formula & system & method & remark & result \\
\hline
unmodified NiAl (110) surface & ordered monolayer of the carboxylic acid C13H23F3O2 (R-COOH → RCOO* + ½ H2, R = 12,12,12-trifluorododecyl), molecules packed at 3.46 per nm², 2 to a cell & r²SCAN+rVV10 on rev-vdW-DF2 geometries & this kind of calculation missed its lab check; such changes were mostly too negative & change in work function after coating (Δφ) -1.08 eV \\
unmodified nickel (111) & ordered monolayer of the carboxylic acid C9H18O2 (R-COOH → RCOO* + ½ H2, R = octyl), molecules packed at 3.85 per nm², 1 to a cell & rev-vdW-DF2 & this kind of calculation missed its lab check; such changes were mostly too negative & change in work function after coating (Δφ) -1.39 eV \\
bare Ta(110) & ordered monolayer of the phosphonic acid C11H26NO3P (R-PO(OH)2 → RPO3H* + ½ H2, R = 11-aminoundecyl), 4.35 molecules per nm², 1 per cell & rev-vdW-DF2 & this kind of calculation missed its lab check; such changes were mostly too negative & change in work function after coating (Δφ) -2.02 eV \\
4H-polytype SiC(0001) with every topmost Si atom bearing one OH & ordered monolayer of the silanetriol C7H10O3Si (O-H* + R-Si(OH)3 → O-Si(OH)2R* + H2O, R = benzyl), molecules packed at 4.88 per nm², 2 to a cell & rev-vdW-DF2 & this kind of calculation missed its lab check; on the hexagonally stacked one of this polytype's two terraces; such changes were mostly too negative; the silanes aren't cross-linked; the uncoated slab has two close forms, which differ in work function & coating-induced work function change Δφ from the vacuum level shift under flat-band conditions 0.10 eV \\
unmodified AlN (10-10) surface & ordered monolayer of the alcohol C18H38O (R-OH → RO* + H*, R = octadecyl, H* on a surface anion), molecules packed at 2.59 per nm², 2 to a cell & rev-vdW-DF2 & this kind of calculation missed its lab check; such changes were mostly too negative & coating-induced work function change Δφ from the vacuum level shift under flat-band conditions -0.25 eV \\
bare Pt(111) & ordered monolayer of the carboxylic acid C7H5F9O2 (R-COOH → RCOO* + ½ H2, R = 1H,1H,2H,2H-perfluorohexyl), 3.75 molecules per nm², 1 per cell & r²SCAN+rVV10 on rev-vdW-DF2 geometries & this kind of calculation missed its lab check; such changes were mostly too negative & change in work function after coating (Δφ) 0.05 eV \\
unmodified GaN (10-10) surface & ordered monolayer of the phosphonic acid C7H9O3P (R-PO(OH)2 → RPO3H* + H*, R = benzyl, H* on a surface anion), molecules packed at 2.43 per nm², 2 to a cell & r²SCAN+rVV10 on rev-vdW-DF2 geometries & this kind of calculation missed its lab check; such changes were mostly too negative; protons moved, so the layer isn't quite the equation's product & coating-induced work function change Δφ from the vacuum level shift under flat-band conditions 0.40 eV \\
bare WC(0001), ending in W & ordered monolayer of the phosphonic acid C10H6F17O3P (R-PO(OH)2 → RPO3H* + ½ H2, R = 1H,1H,2H,2H-perfluorodecyl), molecules packed at 3.42 per nm², 1 to a cell & rev-vdW-DF2 & this kind of calculation missed its lab check; such changes were mostly too negative & change in work function after coating (Δφ) -0.72 eV \\
unmodified cobalt (0001) & ordered monolayer of the carboxylic acid C12H22O2 (R-COOH → RCOO* + ½ H2, R = undec-10-enyl), molecules packed at 5.44 per nm², 2 to a cell & r²SCAN+rVV10 on rev-vdW-DF2 geometries & this kind of calculation missed its lab check; such changes were mostly too negative & change in work function after coating (Δφ) -1.23 eV \\
bare CoSi2(111), ending in a Si-Co-Si trilayer & ordered monolayer of the carboxylic acid C13H26O2 (R-COOH → RCOO* + ½ H2, R = dodecyl), molecules packed at 5.47 per nm², 2 to a cell & r²SCAN+rVV10 on rev-vdW-DF2 geometries & this kind of calculation missed its lab check; such changes were mostly too negative; includes a rearrangement of the surface & change in work function after coating (Δφ) -2.16 eV \\
rutile SnO2, clean (110) surface & ordered monolayer of the alcohol C4H10O (R-OH → RO* + H*, R = butyl, H* on a surface anion), molecules packed at 3.11 per nm², 2 to a cell & rev-vdW-DF2 & this kind of calculation missed its lab check; sensitive to the slab's thickness; such changes were mostly too negative & coating-induced work function change Δφ from the vacuum level shift under flat-band conditions -1.27 eV \\
bare monoclinic ZrO2(001) & ordered monolayer of the sulfonic acid C12H26O3S (R-SO3H → RSO3* + H*, R = dodecyl, H* on a surface anion), 3.73 molecules per nm², 1 per cell & optB88-vdW on rev-vdW-DF2 geometries & this kind of calculation missed its lab check; such changes were mostly too negative; the surface may rebuild to a lower form & coating-induced work function change Δφ from the vacuum level shift under flat-band conditions -0.97 eV \\
rutile TiO2, clean (110) surface & ordered monolayer of C6H6O (R-OH → RO* + H*, R = phenyl, H* on a surface anion), molecules packed at 2.61 per nm², 1 to a cell & optB88-vdW on rev-vdW-DF2 geometries & this kind of calculation missed its lab check; sensitive to the slab's thickness; such changes were mostly too negative & coating-induced work function change Δφ from the vacuum level shift under flat-band conditions -1.11 eV \\
bare α-Al2O3(0001) & ordered monolayer of the thiol C7H8S (R-SH → RS* + H*, R = benzyl, H* on a surface anion), 2.56 molecules per nm², 1 per cell & optB88-vdW on rev-vdW-DF2 geometries & this kind of calculation missed its lab check; such changes were mostly too negative & coating-induced work function change Δφ from the vacuum level shift under flat-band conditions -0.94 eV \\
unmodified rhenium (0001) & ordered monolayer of the thiol C6H6S (R-SH → RS* + ½ H2, R = phenyl), molecules packed at 3.81 per nm², 2 to a cell & BEEF-vdW on rev-vdW-DF2 geometries & this kind of calculation missed its lab check; such changes were mostly too negative; a ring has leant over, and binds through its carbons & change in work function after coating (Δφ) -1.51 eV \\
unmodified silver (111) & ordered monolayer of the alkyne C12H5F17 (R-C≡CH → RCC* + ½ H2, R = 1H,1H,2H,2H-perfluorodecyl), molecules packed at 2.32 per nm², 1 to a cell & optB88-vdW on rev-vdW-DF2 geometries & this kind of calculation missed its lab check; such changes were mostly too negative; noisy by about 0.05 eV & change in work function after coating (Δφ) 0.05 eV \\
bare tetragonal SrTiO3(001), TiO2-ended & ordered monolayer of the amine C10H6F17N (R-NH2 → RNH2*, R = 1H,1H,2H,2H-perfluorodecyl), molecules packed at 2.2 per nm², 2 to a cell & BEEF-vdW on rev-vdW-DF2 geometries & this kind of calculation missed its lab check; such changes were mostly too negative & coating-induced work function change Δφ from the vacuum level shift under flat-band conditions -0.97 eV \\
bare Pd(111) & ordered monolayer of the amine C8H19N (R-NH2 → RNH2*, R = octyl), 3.81 molecules per nm², 1 per cell & optB88-vdW on rev-vdW-DF2 geometries & this kind of calculation missed its lab check; r2SCAN+rVV10's magnetism here may be an artefact; such changes were mostly too negative; noisy by about 0.05 eV & change in work function after coating (Δφ) -2.75 eV \\
unmodified ZrN (100) surface & ordered monolayer of the phosphonic acid C6H7O3P (R-PO(OH)2 → RPO3H* + ½ H2, R = phenyl), molecules packed at 4.77 per nm², 2 to a cell & BEEF-vdW on rev-vdW-DF2 geometries & this kind of calculation missed its lab check; such changes were mostly too negative & change in work function after coating (Δφ) 0.09 eV \\
unmodified iridium (111) & ordered monolayer of the carboxylic acid C12H24O3 (R-COOH → RCOO* + ½ H2, R = 11-hydroxyundecyl), molecules packed at 3.93 per nm², 1 to a cell & optB88-vdW on rev-vdW-DF2 geometries & this kind of calculation missed its lab check; such changes were mostly too negative; noisy by about 0.05 eV & change in work function after coating (Δφ) -3.07 eV \\
unmodified aluminum (111) & ordered monolayer of the thiol C11H24S (R-SH → RS* + ½ H2, R = undecyl), molecules packed at 3.63 per nm², 1 to a cell & BEEF-vdW on rev-vdW-DF2 geometries & this kind of calculation missed its lab check; such changes were mostly too negative; a thicker slab binds a little more weakly & change in work function after coating (Δφ) -0.75 eV \\
bare wurtzite ZnO(10-10) & ordered monolayer of the thiol C11H24OS (R-SH → RS* + H*, R = 11-hydroxyundecyl, H* on a surface anion), 3.98 molecules per nm², 2 per cell & BEEF-vdW on rev-vdW-DF2 geometries & this kind of calculation missed its lab check; such changes were mostly too negative & coating-induced work function change Δφ from the vacuum level shift under flat-band conditions -0.81 eV \\
theta-TaN(0001) terminated by Ta & ordered monolayer of the amine C10H6F17N (R-NH2 → RNH2*, R = 1H,1H,2H,2H-perfluorodecyl), molecules packed at 3.36 per nm², 1 to a cell & BEEF-vdW on rev-vdW-DF2 geometries & this kind of calculation missed its lab check; such changes were mostly too negative & change in work function after coating (Δφ) -1.33 eV \\
bare Cu(111) & ordered monolayer of the phosphonic acid C2H7O3P (R-PO(OH)2 → RPO3H* + ½ H2, R = ethyl), 5.21 molecules per nm², 2 per cell & optB88-vdW on rev-vdW-DF2 geometries & this kind of calculation missed its lab check; such changes were mostly too negative; noisy by about 0.05 eV & change in work function after coating (Δφ) -1.06 eV \\